DFT results

[HSE06] aluminium arsenide, manganese-for-aluminum substitution, lowest-energy structure taken separately for each charge (remark: not checked against measurements): shift of the defect formation energy on -1.5% hydrostatic volume change, q = +1, Fermi level pinned at the valence band maximum = 27 meV, shift of the defect formation energy on +1.5% hydrostatic volume change, q = +1, Fermi level pinned at the valence band maximum = -27 meV, E_f(ε) − E_f(0) for charge state q = +1 with EF at the VBM, biaxial strain ε = -2% in the (001) plane, most favorable orientation = -60 meV, strain-induced shift in formation energy for the lowest-energy defect orientation, uniaxial stress along [110], +1% strain, q = +1, EF = E_VBM = -26 meV
[HSE06] 4H-carborundum, beryllium-scandium pair (Be_Si–Sc_Si), lowest-energy structure taken separately for each charge (remark: not checked against measurements): hydrostatic strain-induced shift in formation energy for charge state q = 0 at ΔV/V = -1.5% = 141 meV, hydrostatic strain-induced shift in formation energy for charge state q = 0 at ΔV/V = +1.5% = -152 meV, ΔE_form (+2% biaxial strain, (001) plane, q = 0) = -393 meV, ΔE_form (-1% strain, uniaxial stress ∥ [100], q = 0, most stable orientation) = -93 meV, ΔE_form (+1% strain, uniaxial stress ∥ [100], q = 0, most stable orientation) = -142 meV
[HSE06] baddeleyite-type hafnium dioxide, nitrogen-yttrium pair (N_O–Y_Hf), lowest-energy structure taken separately for each charge (remark: the supercell may bias an open shell's anisotropy; not checked against measurements): shift of the defect formation energy on -1.5% hydrostatic volume change, q = +3, Fermi level pinned at the valence band maximum = 253 meV, shift of the defect formation energy on +1.5% hydrostatic volume change, q = +3, Fermi level pinned at the valence band maximum = -271 meV, change in defect formation energy at -2% biaxial strain in the (001) plane for charge state +3, with the Fermi level at the VBM = 96 meV, change in defect formation energy at +2% biaxial strain in the (001) plane for charge state +3, with the Fermi level at the VBM = -339 meV, strain-induced shift in formation energy for charge state q = +3 with EF at the valence band maximum, uniaxial stress along [100], ε = -1% = 65 meV, strain-induced shift in formation energy for charge state q = +3 with EF at the valence band maximum, uniaxial stress along [100], ε = +1% = -73 meV
[HSE06] elemental silicon, silver-hydrogen pair (Ag_Si–H_i), lowest-energy structure taken separately for each charge: shift of the defect formation energy on -1.5% hydrostatic volume change, q = +1, Fermi level pinned at the valence band maximum = 86 meV, shift of the defect formation energy on +1.5% hydrostatic volume change, q = +1, Fermi level pinned at the valence band maximum = -89 meV, E_f(ε) − E_f(0) for charge state q = +1 with EF at the VBM, biaxial strain ε = -2% in the (001) plane, most favorable orientation = 13 meV, E_f(ε) − E_f(0) for charge state q = +1 with EF at the VBM, biaxial strain ε = +2% in the (001) plane, most favorable orientation = -235 meV, strain-induced shift in formation energy for the lowest-energy defect orientation, uniaxial stress along [110], -1% strain, q = +1, EF = E_VBM = 16 meV, strain-induced shift in formation energy for the lowest-energy defect orientation, uniaxial stress along [110], +1% strain, q = +1, EF = E_VBM = -95 meV
[HSE06] corundum (aluminium oxide), calcium-copper pair (Ca_Al–Cu_i), lowest-energy structure taken separately for each charge (remark: not checked against measurements): hydrostatic strain-induced shift in formation energy for charge state q = 0 at ΔV/V = -1.5% = 541 meV, hydrostatic strain-induced shift in formation energy for charge state q = 0 at ΔV/V = +1.5% = -529 meV, ΔE_form (-2% biaxial strain, (001) plane, q = 0) = 1213 meV, ΔE_form (+2% biaxial strain, (001) plane, q = 0) = -1177 meV, ΔE_form (-1% strain, uniaxial stress ∥ [100], q = 0, most stable orientation) = 207 meV, ΔE_form (+1% strain, uniaxial stress ∥ [100], q = 0, most stable orientation) = -213 meV
[HSE06] rutile tin(IV) oxide, technetium-for-tin substitution, lowest-energy structure taken separately for each charge (remark: the supercell may bias an open shell's anisotropy; not checked against measurements): shift of the defect formation energy on -1.5% hydrostatic volume change, q = +1, Fermi level pinned at the valence band maximum = -99 meV, shift of the defect formation energy on +1.5% hydrostatic volume change, q = +1, Fermi level pinned at the valence band maximum = 93 meV, change in defect formation energy at -2% biaxial strain in the (001) plane for charge state +1, with the Fermi level at the VBM = -192 meV, change in defect formation energy at +2% biaxial strain in the (001) plane for charge state +1, with the Fermi level at the VBM = 140 meV, strain-induced shift in formation energy for charge state q = +1 with EF at the valence band maximum, uniaxial stress along [100], ε = -1% = -20 meV, strain-induced shift in formation energy for charge state q = +1 with EF at the valence band maximum, uniaxial stress along [100], ε = +1% = 15 meV
[HSE06] aluminium nitride, gallium-silicon pair (Ga_Al–Si_Al), lowest-energy structure taken separately for each charge (remark: not checked against measurements): shift of the defect formation energy on -1.5% hydrostatic volume change, q = -1, Fermi level pinned at the valence band maximum = 119 meV, shift of the defect formation energy on +1.5% hydrostatic volume change, q = -1, Fermi level pinned at the valence band maximum = -125 meV, change in defect formation energy at -2% biaxial strain in the (001) plane for charge state -1, with the Fermi level at the VBM = 190 meV, change in defect formation energy at +2% biaxial strain in the (001) plane for charge state -1, with the Fermi level at the VBM = -277 meV, strain-induced shift in formation energy for the lowest-energy defect orientation, uniaxial stress along [100], -1% strain, q = -1, EF = E_VBM = 35 meV, strain-induced shift in formation energy for the lowest-energy defect orientation, uniaxial stress along [100], +1% strain, q = -1, EF = E_VBM = -52 meV
[HSE06] wurtzite BeO [P63mc], Li on Be's site next to a vacancy of Be, in its lowest form at each charge (remark: not checked against measurements): hydrostatic strain-induced shift in formation energy for charge state q = 0 at ΔV/V = -1.5% = 146 meV, hydrostatic strain-induced shift in formation energy for charge state q = 0 at ΔV/V = +1.5% = -156 meV, ΔE_form (-2% biaxial strain, (001) plane, q = 0) = 287 meV, ΔE_form (+2% biaxial strain, (001) plane, q = 0) = -396 meV, ΔE_form (-1% strain, uniaxial stress ∥ [100], q = 0, most stable orientation) = 52 meV, ΔE_form (+1% strain, uniaxial stress ∥ [100], q = 0, most stable orientation) = -74 meV
[HSE06] α-quartz SiO2 [P3221], Mg on Si's site next to N on O's site, in its lowest form at each charge (remark: the supercell may bias an open shell's anisotropy; not checked against measurements): shift of the defect formation energy on -1.5% hydrostatic volume change, q = +2, Fermi level pinned at the valence band maximum = 27 meV, shift of the defect formation energy on +1.5% hydrostatic volume change, q = +2, Fermi level pinned at the valence band maximum = -25 meV, change in defect formation energy at -2% biaxial strain in the (001) plane for charge state +2, with the Fermi level at the VBM = 92 meV, change in defect formation energy at +2% biaxial strain in the (001) plane for charge state +2, with the Fermi level at the VBM = -118 meV, strain-induced shift in formation energy for the lowest-energy defect orientation, uniaxial stress along [100], -1% strain, q = +2, EF = E_VBM = 0 meV, strain-induced shift in formation energy for the lowest-energy defect orientation, uniaxial stress along [100], +1% strain, q = +2, EF = E_VBM = -27 meV
[HSE06] baddeleyite (zirconium oxide), aluminum-gallium pair (Al_Zr–Ga_Zr), lowest-energy structure taken separately for each charge (remark: not checked against measurements): shift of the defect formation energy on -1.5% hydrostatic volume change, q = -2, Fermi level pinned at the valence band maximum = -74 meV, shift of the defect formation energy on +1.5% hydrostatic volume change, q = -2, Fermi level pinned at the valence band maximum = 103 meV, change in defect formation energy at -2% biaxial strain in the (001) plane for charge state -2, with the Fermi level at the VBM = -380 meV, change in defect formation energy at +2% biaxial strain in the (001) plane for charge state -2, with the Fermi level at the VBM = 270 meV, strain-induced shift in formation energy for charge state q = -2 with EF at the valence band maximum, uniaxial stress along [100], ε = -1% = 24 meV, strain-induced shift in formation energy for charge state q = -2 with EF at the valence band maximum, uniaxial stress along [100], ε = +1% = -16 meV
[HSE06] gallium(III) antimonide, copper-for-gallium substitution, lowest-energy structure taken separately for each charge (remark: not checked against measurements): shift of the defect formation energy on -1.5% hydrostatic volume change, q = -2, Fermi level pinned at the valence band maximum = -38 meV, shift of the defect formation energy on +1.5% hydrostatic volume change, q = -2, Fermi level pinned at the valence band maximum = 33 meV, E_f(ε) − E_f(0) for charge state q = -2 with EF at the VBM, biaxial strain ε = -2% in the (001) plane, most favorable orientation = -229 meV, E_f(ε) − E_f(0) for charge state q = -2 with EF at the VBM, biaxial strain ε = +2% in the (001) plane, most favorable orientation = -240 meV, strain-induced shift in formation energy for the lowest-energy defect orientation, uniaxial stress along [110], -1% strain, q = -2, EF = E_VBM = -136 meV, strain-induced shift in formation energy for the lowest-energy defect orientation, uniaxial stress along [110], +1% strain, q = -2, EF = E_VBM = -56 meV
[HSE06] gallium monoarsenide, magnesium-oxygen pair (Mg_Ga–O_As), lowest-energy structure taken separately for each charge: shift of the defect formation energy on -1.5% hydrostatic volume change, q = -2, Fermi level pinned at the valence band maximum = -103 meV, E_f(ε) − E_f(0) for charge state q = -2 with EF at the VBM, biaxial strain ε = -2% in the (001) plane, most favorable orientation = -533 meV, strain-induced shift in formation energy for the lowest-energy defect orientation, uniaxial stress along [110], -1% strain, q = -2, EF = E_VBM = -221 meV
[HSE06] zinc monoxide, chromium-for-zinc substitution, lowest-energy structure taken separately for each charge (remark: not checked against measurements): shift of the defect formation energy on -1.5% hydrostatic volume change, q = +1, Fermi level pinned at the valence band maximum = 26 meV, shift of the defect formation energy on +1.5% hydrostatic volume change, q = +1, Fermi level pinned at the valence band maximum = -25 meV, change in defect formation energy at -2% biaxial strain in the (001) plane for charge state +1, with the Fermi level at the VBM = 130 meV, change in defect formation energy at +2% biaxial strain in the (001) plane for charge state +1, with the Fermi level at the VBM = -146 meV, strain-induced shift in formation energy for the lowest-energy defect orientation, uniaxial stress along [100], -1% strain, q = +1, EF = E_VBM = 19 meV, strain-induced shift in formation energy for the lowest-energy defect orientation, uniaxial stress along [100], +1% strain, q = +1, EF = E_VBM = -30 meV
[HSE06] beta-Ga2O3 [C2/m], Be on Ga's site next to Ca on Ga's site, in its lowest form at each charge (remark: not checked against measurements): hydrostatic strain-induced shift in formation energy for charge state q = 0 at ΔV/V = -1.5% = 122 meV, hydrostatic strain-induced shift in formation energy for charge state q = 0 at ΔV/V = +1.5% = -134 meV, ΔE_form (-2% biaxial strain, (001) plane, q = 0) = 312 meV, ΔE_form (+2% biaxial strain, (001) plane, q = 0) = -390 meV, change in defect formation energy at -1% strain under uniaxial stress along [100], charge state 0 = 74 meV, change in defect formation energy at +1% strain under uniaxial stress along [100], charge state 0 = -81 meV
[HSE06] hafnium zirconate [Pc], scandium-yttrium pair (Sc_Hf–Y_Hf), atomically ordered alloy, global-minimum geometry for each charge state q (remark: the pair may not be bound; not checked against measurements): shift of the defect formation energy on -1.5% hydrostatic volume change, q = -2, Fermi level pinned at the valence band maximum = 174 meV, shift of the defect formation energy on +1.5% hydrostatic volume change, q = -2, Fermi level pinned at the valence band maximum = -163 meV, change in defect formation energy at -2% biaxial strain in the (001) plane for charge state -2, with the Fermi level at the VBM = 247 meV, change in defect formation energy at +2% biaxial strain in the (001) plane for charge state -2, with the Fermi level at the VBM = -236 meV, strain-induced shift in formation energy for charge state q = -2 with EF at the valence band maximum, uniaxial stress along [100], ε = -1% = -12 meV, strain-induced shift in formation energy for charge state q = -2 with EF at the valence band maximum, uniaxial stress along [100], ε = +1% = 10 meV
[HSE06] bixbyite indium sesquioxide, fluorine-gallium pair (F_O–Ga_In), lowest-energy structure taken separately for each charge (remark: not checked against measurements): shift of the defect formation energy on -1.5% hydrostatic volume change, q = +1, Fermi level pinned at the valence band maximum = -99 meV, shift of the defect formation energy on +1.5% hydrostatic volume change, q = +1, Fermi level pinned at the valence band maximum = 93 meV, E_f(ε) − E_f(0) for charge state q = +1 with EF at the VBM, biaxial strain ε = -2% in the (001) plane, most favorable orientation = -120 meV, E_f(ε) − E_f(0) for charge state q = +1 with EF at the VBM, biaxial strain ε = +2% in the (001) plane, most favorable orientation = 134 meV, strain-induced shift in formation energy for the lowest-energy defect orientation, uniaxial stress along [110], -1% strain, q = +1, EF = E_VBM = -27 meV, strain-induced shift in formation energy for the lowest-energy defect orientation, uniaxial stress along [110], +1% strain, q = +1, EF = E_VBM = 14 meV